crystal & system & functional & remark & minimum He ion energy to give the threshold recoil [eV] & minimum Ne ion energy to give the threshold recoil [eV] & minimum Ar ion energy to give the threshold recoil [eV] & minimum Kr ion energy to give the threshold recoil [eV] & minimum Xe ion energy to give the threshold recoil [eV] & minimum electron energy to give the threshold recoil [keV] \\
\hline
initially bare cubic TaN(100), then modified (N replaced by 3 Cl: 2.6 per nm²) & recoil ejection of Cl from the surface, kick along the outward normal to the Cl atom, which has 1 Cl-Ta bond to the surface and is outermost, 0.77 nm² cell at 0 K & r²SCAN molecular dynamics & not checked against measurements; r2SCAN probably overstates the slab's magnetism; from the kinematics of one elastic head-on hit from behind, so not a sputtering threshold & 11.9 & 4.71 & 4.37 & 5.21 & 6.50 & 66.1 \\
hydrogen-terminated silicon (110) surface (one H per topmost atom) after uptake of 4.8 HF per square nanometer & recoil ejection of H from the surface, kick along the outward normal to the H atom, which has 1 H-Si bond to the surface and lies 0.05 Å below the highest atom, 1.25 nm² cell at 0 K & r²SCAN molecular dynamics & this method missed its lab check on differences between elements' cohesive energies; from the kinematics of one elastic head-on hit from behind, so not a sputtering threshold & 6.57 & 23.3 & 44.0 & 89.9 & 140 & 1.94 \\
pristine Ge(100) in the p(2×2) buckled-dimer reconstruction after an uptake of 1.6 O atoms nm⁻² & recoil ejection of Ge from the surface, kick along the outward normal to the Ge atom, which has 3 Ge-Ge and 2 Ge-O bonds to the surface and lies 0.82 Å below the highest atom, 1.28 nm² cell at 0 K & r²SCAN molecular dynamics & this method missed its lab check on differences between elements' cohesive energies; from the kinematics of one elastic head-on hit from behind, so not a sputtering threshold & 29.5 & 8.58 & 6.38 & 5.87 & 6.36 & 166 \\
bare (111) face of Pt & recoil ejection of Pt from the surface, kick along the outward normal to the Pt atom, which has 9 Pt-Pt bonds to the surface and is outermost, 0.80 nm² cell at 0 K & r²SCAN molecular dynamics & this method missed its lab check on differences between elements' cohesive energies; r2SCAN probably overstates the slab's magnetism; from the kinematics of one elastic head-on hit from behind, so not a sputtering threshold & 94.9 & 22.0 & 13.2 & 8.89 & 7.77 & 459 \\
initially bare GaAs(110), then modified (added Cl: 1.5 per nm²) & recoil ejection of Cl from the surface, kick along the outward normal to the Cl atom, which has 1 Cl-Ga bond to the surface and is outermost, 1.35 nm² cell at 0 K & r²SCAN molecular dynamics & not checked against measurements; from the kinematics of one elastic head-on hit from behind, so not a sputtering threshold & 12.2 & 4.80 & 4.45 & 5.31 & 6.63 & 67.2 \\
amorphous HfO2 initially with 6.7 OH per nm², after 5.0 per nm² of the OH were replaced with Cl & recoil ejection of Cl from the surface, kick along the outward normal to the Cl atom, which has 3 Cl-Hf bonds to the surface and lies 2.01 Å below the highest atom, 1.19 nm² cell at 0 K & r²SCAN molecular dynamics & not checked against measurements; the fragment may still share charge with the slab where its flight was stopped; a learned potential made the glass; from the kinematics of one elastic head-on hit from behind, so not a sputtering threshold & 20.4 & 8.03 & 7.45 & 8.88 & 11.1 & 108 \\